Calculated properties

* Ca2 Mg1 Pd3 Sb4 (No. 115), yttrium substituting for calcium, 1 in every 8 substituted: SG4 (remark: doubtful: it includes the strain energy of another functional's geometry) substitution energy -0.21 eV
* Cd1 Ga1 Sb1 Se1 (No. 160), tellurium substituting for antimony, 1 in every 13 substituted: HSE06 (remark: doubtful) substitution energy 0.30 eV
* Cu2SiSe3 (Cmc21), Ga substituting for Si, 1 in 6: SevenNet-0 (machine-learned potential) substitution energy -0.63 eV
* LaCuO3 (R-3c), Na substituting for Cu, 1 in 8: r2SCAN substitution energy -0.01 eV
* Bi2 Ge3 S6 (No. 8), arsenic substituting for sulfur (site 3 of 6), 1 in every 18 substituted: r2SCAN (remark: doubtful: it includes the strain energy of another functional's geometry) substitution energy 0.32 eV
* Nb2 Ru1 Ta2 (No. 139), scandium substituting for tantalum, 1 in every 10 substituted: OFR2 (remark: doubtful: it includes the strain energy of another functional's geometry) substitution energy 0.12 eV
* Ag2 Al7 Sr1 Y2 (No. 166), cadmium substituting for aluminum (7-fold site), 1 in every 28 substituted: r2SCAN substitution energy 0.48 eV
* K1 O3 Ta1 (No. 221), radium substituting for potassium, 1 in every 8 substituted: HSE06 (remark: doubtful: it includes the strain energy of another functional's geometry) substitution energy -0.83 eV